First-principles data

Calculations on the O site occupied by F in a stack of amorphous SiO2 between two Mo(110) contacts with an extra 1.8 O per nm² (3.2 Å from the electrode's outer plane at interface 1, in the amorphous SiO2, at a site bonded to 2 Mo + 1 Si, 8.9×10¹³ per cm²) with LAK (remark: one site in one model; the defect moves or rebonds away from this site; includes another atom's leaving its site; includes a wider rearrangement of the stack; only its sign was checked against measurements) yield a ΔΦB,n (> 0 when the effective work function increases) of 0.33 eV.

Calculations on an O atom (bonded to 1 Ga and 2 Zn; 3.48 Å from the defect) at interstitial H (charge -1; as a hydroxyl; nearest metals Zn at 2.4 Å, In at 2.5 Å, In at 2.5 Å, In at 2.6 Å and Ga at 2.9 Å) in reduced-density amorphous InGaZnO4 (ρ = 5.53 g cm⁻³) with HSE06 on r²SCAN geometries (remark: such values missed their lab check; a learned potential made the glass; it may ionize in a larger cell; metals trap two of the electrons, and in HSE06 such forms are almost never as stable as charge +1; the sign means little, as η is near 1) yield a NQCC C_Q for ¹⁷O of 5.23 MHz.

With transition-state theory on rev-vdW-DF2//r²SCAN+rVV10, we obtain for tetrakis(ethylmethylamido)hafnium adsorbed on a full inhibitor layer of pyridine (bound by pyridine → pyridine*; 2.5 per nm²) on bare Ru(0001) slab (1.57 nm² surface unit cell, gas-phase pressure of 10 Pa) (remark: not checked against measurements; the inhibitors move aside, over an unknown barrier; with estimated vibrations) a base-10 logarithm of the equilibrium fractional coverage of the intact adsorbate at 250 °C, without reactions of -15.9.

Calculations on SiH4 on amorphous SiO2 with 4.1 Si-CH3 groups/nm² (intact molecule, surface coverage 0.69 nm^-2) with RPA+rSE@PBEsol//r²SCAN+rVV10 (remark: not checked against measurements; one small patch, and a learned potential made the glass) yield an adsorption energy, defined as E(adsorbate/surface) − E(surface) − E(free adsorbate) of -0.27 eV.

Calculations on the reaction Hf-O + HF → Hf-F + H-O of one molecule with one Hf-O bond in HfO2 glass (at one 2.08 Å bond picked for a low transition state, with the attacked Hf bonded to 6 O, and the leaving O to 3 Hf at angles of 106° and 147° to the bond, before the molecule comes) with r²SCAN+rVV10 (remark: a learned potential made the glass) yield an attacked-Hf Bader charge of 2.65 e and a leaving O Bader charge of -1.31 e.

Calculations on HfCp2Me2 adsorbed on Si(100)-(2×1), with one H on each dimer atom (intact molecule, surface coverage 0.85 nm^-2) with rev-vdW-DF2//r²SCAN+rVV10 (remark: not checked against measurements) yield an adsorption energy, defined as E(adsorbate/surface) − E(surface) − E(free adsorbate) of -0.50 eV.

Calculations on the reaction N-H* + SiMe3(NHSiMe3) → N-SiMe3* + SiMe3(NH2) (SiMe3(NHSiMe3) = hexamethyldisilazane) on amorphous Si3N4, surface groups: 4.3 NH2/nm² + 4.3 NH/nm² (A = 1.16 nm² per cell) with ωB97M-V//r²SCAN+rVV10 with a CCSD(T) cluster correction (remark: not checked against measurements; its edge-sharing tetrahedra may be unusually reactive; one patch of a glass that a learned potential made; the slab has a lower form) yield an energy change of reaction from isolated reactants to adsorbed products of -1.09 eV, an overall reaction energy, separated reactants to separated products of -0.24 eV and a desorption energy of the gaseous by-product of 0.85 eV.

With r²SCAN, we obtain for Zn at the Σ13 (431)[-111] STGB in bcc Mo (site of lowest segregation energy, one solute atom per 1.01 nm²) a smallest Zn-Mo spacing around the Zn solute of 2.52 Å, a Bader partial charge of the Zn impurity atom of -0.40 e and an atomic volume of the Zn solute (Voronoi) of 15.5 Å³.